DFT results

The band of the antisymmetric C-H stretch of CH3 bonded to Si (6 modes per cell) at the reacting site after the step O-H* + SiMe3(NMe2) → O-SiMe3* + HNMe2 on dried amorphous SiO2, with strained, exposed Si and 1.4 free OH per nm² (1.5 nm² cell) was studied in r²SCAN+rVV10 (remark: such values missed their lab check in r2SCAN+rVV10; one small patch, and a learned potential made the glass; the product may have lower forms), where its ω_harm (intensity-weighted mean) equals 3101 cm-1, its anharmonic frequency (Morse estimate) equals 2974 cm-1 and its ω_harm (D in place of H) equals 2293 cm-1.
The band of the umbrella of CH3 bonded to Si (one mode per cell) at the reacting site after the step SiH3CH3(g) → SiH2CH3* + H* (at the two atoms of one dimer (bare Si and bare Ge)) on clean Si(001)-2×1 (2.4 nm² cell) was studied in rev-vdW-DF2 (remark: the product may have lower forms), where its harmonic frequency equals 1235 cm-1.